Simulation summary

r2SCAN+SOC gives Ba2CuAl2 (R-3m) a mean density of states in a window of roughly ±0.2 eV centred on E_F of 0.847 states/eV per atom.
M06-SX predicts that LaNbSe4 (P2/c) has a calculated minimum direct energy gap of 1.641 eV.
DFT-r2SCAN gives BaSr3AsGe3 (Pmm2) a mean density of states in a window of roughly ±0.2 eV centred on E_F of 0.506 states/eV per atom.
HSE06+D3(BJ) predicts that W3MoS3Se5 (P3m1) (at 4.5 GPa) has a calculated minimum direct energy gap of 1.706 eV.
SOGGA gives ZnMoPt6 (P4/mmm) an atomic volume of 14.6 Å^3/atom.
r2SCAN+D4 gives ZnAgCl3 (P-31m) an average high-frequency dielectric constant of 3.679, a long-wavelength refractive index n_∞ averaged over polarisation directions of 1.918 and a birefringence Δn (n_e − n_o) of -0.128.
DFT-HSE06 gives CrPd2Zn (Fmmm) an atomic volume of 14.8 Å^3/atom.
optB88-vdW predicts that TaGaSCl4 (C2) (remark: doubtful) has an electron effective mass of 1.75 m_e.
RPA@r2SCAN predicts that NaAlS2 (P-3m1) has a ΔH_f of -1.54 eV per atom.
r2SCAN+rVV10 gives Ta2W2S7Se (P3m1) a lowest optical phonon frequency at Γ (imaginary shown as negative) of 17.88 1/cm.
AM05 predicts that YAu2Ga3 (P6/mmm) (on the lattice of YRh2Ga3) has a mean density of states in a window of roughly ±0.2 eV centred on E_F of 0.269 states/eV per atom.
r2SCAN+D4 predicts that Bi2TeO6 (Ccce) has an atomic volume of 14.3 Å^3/atom.
SCAN+rVV10 gives CaScTiPt2 (I-4m2) a mean density of states in a window of roughly ±0.2 eV centred on E_F of 0.790 states/eV per atom.
SevenNet-l3i5 (machine-learned potential) predicts that Mo3Al (Cmcm) (remark: without LO-TO splitting) has a highest Γ-point phonon frequency of 301 1/cm.
r2SCAN50+SOC predicts that VBiO5 (C2/c) (+0.75% biaxial strain in the (001) plane) has a calculated bandgap energy of 5.17 eV.
DFT-r2SCAN gives Ti3Ta2NbW3Al3 (Imm2) a Ta–neighbour distance averaged over the 8 closest atoms of 2.771 Å.